Crystal  Space group  Theory  Result
Y2ScP2  P4/mbm  DFT-r2SCAN  number of electrons in occupied 4d states per Y atom 2.2; number of electrons in occupied 3d states per Sc atom 1.8; barycentre of the filled part of the Sc 3d band referenced to the Fermi energy -1.87 eV; number of electrons in occupied 3p states per P atom 3.9; barycentre of the filled part of the P 3p band referenced to the Fermi energy -3.54 eV
monoclinic Bi₄GeS₇  Cm, monoclinic  r2SCAN+rVV10  number of electrons in occupied 3p states per S atom 4.6; occupied S 3p band centre relative to the VBM -2.76 eV
trigonal CmH₂Cl  P3̄m1, trigonal  r2SCAN+rVV10  per-atom curium 6d orbital population (occupied states) 1.9; per-atom curium 5f orbital population (occupied states) 7.1; occupied Cm 5f band center relative to the VBM -2.74 eV; number of electrons in occupied 1s states per H atom 1.1; occupied H 1s band centre relative to the VBM -3.52 eV; number of electrons in occupied 3p states per Cl atom 5.3
Ga23O27N5  P1  DFT-r2SCAN  number of electrons in occupied 4s states per Ga atom 0.6; occupied Ga 4s band centre relative to the VBM -6.93 eV; number of electrons in occupied 4p states per Ga atom 0.8; occupied Ga 4p band centre relative to the VBM -4.70 eV; number of electrons in occupied 2p states per O atom 4.9; occupied O 2p band centre relative to the VBM -4.04 eV
Sc2Zr3NbN6  C2/m  DFT-r2SCAN  number of electrons in occupied 2p states per N atom 4.2; barycentre of the filled part of the N 2p band referenced to the Fermi energy -5.02 eV
triclinic CsMnTiS₃  P1̄, triclinic  DFT-r2SCAN  number of electrons in occupied 5p states per Cs atom 6.0; occupied Cs 5p band centre relative to the VBM -9.22 eV; number of electrons in occupied 3d states per Mn atom 5.4; occupied Mn 3d band centre relative to the VBM -2.96 eV; number of electrons in occupied 3d states per Ti atom 2.6; occupied Ti 3d band centre relative to the VBM -2.55 eV
monoclinic C₆H₄I₂N₂O₂  P2₁/c, monoclinic  r2SCAN+rVV10  number of electrons in occupied 2p states per N atom 2.9; occupied N 2p band centre relative to the VBM -6.92 eV; number of electrons in occupied 5p states per I atom 4.9; occupied I 5p band centre relative to the VBM -2.08 eV
rhombohedral MnIn₃O₆  R3̄, rhombohedral  r2SCAN+U  number of electrons in occupied 2p states per O atom 5.0; occupied O 2p band centre relative to the VBM -3.89 eV
SrNi2Pt  R-3m  DFT-r2SCAN  number of electrons in occupied 3d states per Ni atom 8.9; barycentre of the filled part of the Ni 3d band referenced to the Fermi energy -1.56 eV; number of electrons in occupied 5d states per Pt atom 9.1; barycentre of the filled part of the Pt 5d band referenced to the Fermi energy -3.63 eV
monoclinic ZnAlF₅  C2/c, monoclinic  DFT-r2SCAN  number of electrons in occupied 3d states per Zn atom 10; occupied Zn 3d band centre relative to the VBM -2.49 eV; number of electrons in occupied 3p states per Al atom 0.5; occupied Al 3p band centre relative to the VBM -3.76 eV; number of electrons in occupied 2p states per F atom 5.7; occupied F 2p band centre relative to the VBM -2.28 eV
orthorhombic MgInSb  Pnma, orthorhombic  r2SCAN+rVV10  number of electrons in occupied 5s states per In atom 1.6; occupied In 5s band centre relative to the VBM -4.45 eV; number of electrons in occupied 5p states per In atom 1.7; number of electrons in occupied 5s states per Sb atom 1.7; occupied Sb 5s band centre relative to the VBM -9.47 eV; number of electrons in occupied 5p states per Sb atom 4.3
monoclinic Na₃PaSn₂S₆  C2/m, monoclinic  DFT-r2SCAN  number of electrons in occupied 3p states per S atom 4.7; occupied S 3p band centre relative to the VBM -2.61 eV